{"formula": "ordered Sn0.5Si1.5O3", "sg": "R3, No. 146", "case": "R3 order with 50% unlike pairs", "xc": "MACE-MPA-0 (machine-learned potential)", "remark": "doubtful: it includes the strain energy of another functional's geometry", "formation energy [eV/atom]": -2.00}
{"formula": "Cu5Au2Al", "sg": "I4/mmm, No. 139", "xc": "GGA-PBEsol", "formation energy [eV/atom]": -0.11}
{"formula": "Ag2PdF3Br", "sg": "Amm2, No. 38", "xc": "GGA-PBEsol", "formation energy [eV/atom]": -0.82}
{"formula": "Pb6Se5S", "sg": "P-62m, No. 189", "xc": "MACE-MPA-0 (machine-learned potential)", "formation energy [eV/atom]": -0.52}
{"formula": "Nb2Pd", "sg": "P4/nmm", "xc": "HSE", "remark": "doubtful: it includes the strain energy of another functional's geometry", "formation energy [eV/atom]": -0.30}
{"formula": "Be2Si2P3Bi", "sg": "C2, No. 5", "xc": "PET-OMAD-S (machine-learned potential)", "formation energy [eV/atom]": -0.15}
{"formula": "Ba2PtO2F2", "sg": "I4/mmm, No. 139", "xc": "optB88-vdW", "remark": "doubtful: it includes the strain energy of another functional's geometry", "formation energy [eV/atom]": -2.84}
{"formula": "C16H22Br6F2P2Sn", "sg": "P-1, No. 2", "xc": "vdW-DF2", "formation energy [eV/atom]": -0.38}
{"formula": "HfCoNiSi3", "sg": "R3m", "xc": "LDA", "remark": "doubtful: it includes the strain energy of another functional's geometry", "formation energy [eV/atom]": -0.60}
{"formula": "Ba2SrScTi2O9", "sg": "P-3m1", "xc": "HSE", "formation energy [eV/atom]": -3.10}
{"formula": "Pd4AuIn", "sg": "C2/m, No. 12", "xc": "TM", "remark": "doubtful: it includes the strain energy of another functional's geometry", "formation energy [eV/atom]": -0.34}
{"formula": "Ba2Zn2PAsO", "sg": "Cm, No. 8", "xc": "GGA-PBEsol", "formation energy [eV/atom]": -1.25}
{"formula": "Ag2ZnSi2", "sg": "C2/m", "xc": "HSE", "formation energy [eV/atom]": 0.30}
{"formula": "NiAg6Al", "sg": "P4/mmm, No. 123", "xc": "MACE-MPA-0 (machine-learned potential)", "formation energy [eV/atom]": 0.06}
{"formula": "NbSe2 (niobium diselenide)", "sg": "Pa-3, No. 205", "xc": "rev-vdW-DF2", "formation energy [eV/atom]": -0.44}
{"formula": "KAgRuCl6", "sg": "P312", "xc": "r2SCAN+rVV10", "remark": "doubtful: it includes the strain energy of another functional's geometry", "formation energy [eV/atom]": -1.06}